Simulation summary

Calculations on PtCoO2 in R-3m (+1.5% biaxial strain in the (11-20) plane) with revPBE yield a density of states within about 0.2 eV of the Fermi energy of 0.200 states/eV per atom and a Fermi velocity averaged over the Fermi surface of 5.481 10⁵ m/s.
Calculations on MoTiB₂ in #109 with DFT-PBEsol yield a density of states within about 0.2 eV of the Fermi energy of 0.239 states/eV per atom.
With WC, we obtain for NbP in P-6m2 (+1.5% biaxial strain in the (0001) plane, other dimensions held) a density of states within about 0.2 eV of the Fermi energy of 0.280 states/eV per atom and a Fermi velocity averaged over the Fermi surface of 3.111 10⁵ m/s.
Calculations on HfMoS₄ in #187 with DFT-PBE (remark: doubtful) yield a density of states within about 0.2 eV of the Fermi energy of 0.141 states/eV per atom.
With DFT-r2SCAN, we obtain for W2Ta3 in Fmmm (-3% uniaxial strain along [100], other dimensions held) a density of states within about 0.2 eV of the Fermi energy of 0.790 states/eV per atom, a strain energy of 19.70 meV/atom and a stress along the uniaxial loading direction (positive for tension) of -12.77 GPa.
With DFT (LDA), we obtain for ordered CuCoP₀.₅As₀.₅ in #99 a density of states within about 0.2 eV of the Fermi energy of 0.631 states/eV per atom.
Calculations on ordered Nb₀.₅Ta₀.₅ in #123 (lattice fixed to that of ZrTa) with DFT-PBE yield a density of states within about 0.2 eV of the Fermi energy of 1.451 states/eV per atom and a Fermi velocity averaged over the Fermi surface of 4.439 10⁵ m/s.
With DFT-PBEsol, we obtain for AuCu2Ti in F-43m a density of states within about 0.2 eV of the Fermi energy of 0.783 states/eV per atom and a Fermi velocity averaged over the Fermi surface of 3.270 10⁵ m/s.
Calculations on Au₄In₃Sn in #25 (uniaxial strain ε = -2.4% along [001]) with DFT-PBE yield a density of states within about 0.2 eV of the Fermi energy of 0.325 states/eV per atom and a stress along the uniaxial loading direction (positive for tension) of -1.076 GPa.
With DFT-PBEsol, we obtain for HgMnS₂ in #160 (remark: not the ground state; doubtful) a density of states within about 0.2 eV of the Fermi energy of 0.056 states/eV per atom and a spin polarisation near the Fermi level of 1.78 %.
Calculations on AgNiAsCl in #160 with vdW-DF-cx yield a density of states within about 0.2 eV of the Fermi energy of 0.680 states/eV per atom and a Fermi velocity averaged over the Fermi surface of 2.781 10⁵ m/s.
With DFT (LDA), we obtain for ordered CdGeS₁.₅Te₀.₅ in #47 a density of states within about 0.2 eV of the Fermi energy of 0.128 states/eV per atom.
With DFT (LDA), we obtain for MnP-type FeAs in #62 (+1.2% equibiaxial strain in (010)) (remark: doubtful) a density of states within about 0.2 eV of the Fermi energy of 0.402 states/eV per atom.
With r2SCAN+rVV10, we obtain for ordered Ge₀.₅Si₁.₅C₃ in #160 a density of states within about 0.2 eV of the Fermi energy of 0.157 states/eV per atom.
Calculations on TiMoN₂ in #187 (lattice fixed to that of HfMoN₂) with WC yield a density of states within about 0.2 eV of the Fermi energy of 0.702 states/eV per atom and a Fermi velocity averaged over the Fermi surface of 2.280 10⁵ m/s.
With DFT-r2SCAN, we obtain for RuPdNi2Ge4 in Pm a density of states within about 0.2 eV of the Fermi energy of 0.331 states/eV per atom.
Calculations on Co₂Si in #194 (pressurized to 6 GPa) with DFT (LDA) yield a density of states within about 0.2 eV of the Fermi energy of 0.863 states/eV per atom.
With DFT-PBEsol, we obtain for C15 HfW2 in Fd-3m a density of states within about 0.2 eV of the Fermi energy of 0.415 states/eV per atom.
With DFT-PBEsol, we obtain for PtPdNi₂Si₄ in #6 a density of states within about 0.2 eV of the Fermi energy of 0.299 states/eV per atom.
With WC, we obtain for NiCu₃ in #25 a density of states within about 0.2 eV of the Fermi energy of 0.546 states/eV per atom.
Calculations on In2Ga2PSb3 in R3m with DFT-r2SCAN yield a density of states within about 0.2 eV of the Fermi energy of 0.070 states/eV per atom.
With DFT-PBEsol, we obtain for Au₅Ga in #155 (+1% equibiaxial strain in (112̄0)) a density of states within about 0.2 eV of the Fermi energy of 0.330 states/eV per atom and an average in-plane normal stress (+ tensile, − compressive) of 0.845 GPa.
With SCAN, we obtain for CoBC in #187 (pressurized to 6 GPa) a density of states within about 0.2 eV of the Fermi energy of 0.329 states/eV per atom, a Fermi velocity averaged over the Fermi surface of 3.516 10⁵ m/s, a spin polarisation near the Fermi level of -73.31 % and a largest on-site spin moment of 1.741 μB.
Calculations on NiCu₂Zn in #123 (-1% equibiaxial strain in (001)) with DFT-PBEsol yield a density of states within about 0.2 eV of the Fermi energy of 0.281 states/eV per atom, a Fermi velocity averaged over the Fermi surface of 6.199 10⁵ m/s, a strain energy of 1.662 meV/atom and an average in-plane normal stress (+ tensile, − compressive) of -2.228 GPa.
Calculations on ZrMoC2 in R-3m (-3.6% uniaxial strain along [0001], other dimensions held) with optB88-vdW yield a density of states within about 0.2 eV of the Fermi energy of 0.347 states/eV per atom, a Fermi velocity averaged over the Fermi surface of 4.847 10⁵ m/s, a strain energy of 25.17 meV/atom and a stress along the uniaxial loading direction (positive for tension) of -20.00 GPa.
Calculations on Fe₂Pt₂PdNi₃ in #25 (uniaxial strain ε = -4.5% along [001]) with vdW-DF-cx yield a density of states within about 0.2 eV of the Fermi energy of 0.870 states/eV per atom, a spin polarisation near the Fermi level of -57.64 % and a largest on-site spin moment of 3.007 μB.
Calculations on CuInF₄ in #166 with revTPSS (remark: doubtful) yield a density of states within about 0.2 eV of the Fermi energy of 0.348 states/eV per atom and a spin polarisation near the Fermi level of -80.57 %.
Calculations on Mo2CoS4 in C2/m with GFN1-xTB (tight binding) yield a density of states within about 0.2 eV of the Fermi energy of 0.753 states/eV per atom.
With PBE+D4, we obtain for CaCuOSe in #47 (lattice fixed to that of CaCuOS) (remark: doubtful) a density of states within about 0.2 eV of the Fermi energy of 0.245 states/eV per atom.
With PW91, we obtain for an ultrathin sheet of VZrSe₄ a density of states within about 0.2 eV of the Fermi energy of 0.501 states/eV per atom, a spin polarisation near the Fermi level of 82.07 % and a largest on-site spin moment of 1.174 μB.
Calculations on TaVS₅ in #107 (pressurized to 3 GPa) with TPSS yield a density of states within about 0.2 eV of the Fermi energy of 0.543 states/eV per atom.
With r2SCAN+D3(BJ)-ATM, we obtain for Ba₂BiNbO₆ in #123 a density of states within about 0.2 eV of the Fermi energy of 0.120 states/eV per atom.